{"compound": "ZrZn2Ga", "space_group": "Fm-3m", "method": "DFT (PBEsol)", "remark": "without LO-TO splitting", "highest zone-center phonon [cm-1]": 192}
{"compound": "MoAs2", "space_group": "C2/m", "system": "started as C2", "method": "DFT (PBEsol)", "bulk modulus [GPa]": 156}
{"compound": "Ca2PtSe", "space_group": "P4/mmm", "method": "DFT (PBEsol)", "volume [Å³/atom]": 24.5}
{"compound": "RbY2InS4", "space_group": "P-6m2", "method": "DFT (r2SCAN)", "lowest optical phonon at the zone centre (negative if imaginary) [cm⁻¹]": 35.75, "mean electronic relative permittivity": 5.678, "long-wavelength refractive index (mean over directions)": 2.383, "birefringence (extraordinary less ordinary index)": -0.147}
{"compound": "AuCu2Zn", "space_group": "I-4m2", "method": "hybrid DFT (HSE06)", "remark": "doubtful: differences from other cells or methods may come from unequal k-meshes, smearings or other settings; without LO-TO splitting", "highest zone-center phonon [cm-1]": 190}
{"compound": "Hf2Sb", "space_group": "I4/mmm", "method": "DFT (r2SCAN)", "density of states within about 0.2 eV of the Fermi level [states/eV per atom]": 0.790, "mean Fermi velocity [10⁵ m/s]": 3.154, "Drude plasma energy (mean over directions) [eV]": 3.574, "Drude plasma energy (in the basal plane) [eV]": 3.286, "Drude plasma energy (along c) [eV]": 4.090, "resistivity times mean free path, ρλ (mean over directions) [10⁻¹⁶ Ω m²]": 14.83}
{"compound": "Lu6Al2O", "space_group": "Fm-3m", "method": "HSE03", "theoretical band gap [eV]": 0.00}
{"compound": "Au2GeSe2Te", "space_group": "Imm2", "method": "GAM", "volume [Å³/atom]": 30.0}